First-principles data

1. Ag₂CuAl₂ (space group R3̄m): EAM (force field) shear modulus (Hill average) 33.96 GPa, Young's modulus (Hill average) 92.16 GPa, elastic constant C11 174.8 GPa, elastic constant C12 89.91 GPa, elastic constant C13 73.43 GPa, elastic constant C33 149.3 GPa
2. AgCNS (space group C2/c), Sb substitutional on S (Sb_S), 1 in 8: GGA-PBEsol net spin moment of the cell 1 μB, largest spin moment on one atom 0.102 μB
3. RuCuAl₆ (space group P2/m): r2SCAN+rVV10 density of states within about 0.4 eV of the Fermi level 0.394 states/eV per atom
4. Ta₁₃W₃ (space group Amm2), neutral Ta vacancy defect (v_Ta) (site 2 of 7), 32-atom cell, Ta-rich: N12 (remark: doubtful: it includes the strain energy of another functional's geometry) formation energy 3.54 eV
5. RbInAs (space group C2/m), Si substitutional on In (Si_In), 1 in 12: r2SCAN meta-GGA (remark: doubtful) substitution energy 1.43 eV
6. C15 TaV₂, Ca substitutional on Ta (Ca_Ta), 1 in 8: HISS density of states within about 0.4 eV of the Fermi level 0.710 states/eV per atom
7. V₂SnPt₂Se₁₀ (space group Cm), isolated sheet, 2 layers: r2SCAN+D3(BJ) net magnetic moment 0.14 μB/atom
8. Sn2Si5CGe6 (space group P1), neutral Si interstitial, 28-atom cell: GGA-PBEsol largest shift of a host atom 1.065 Å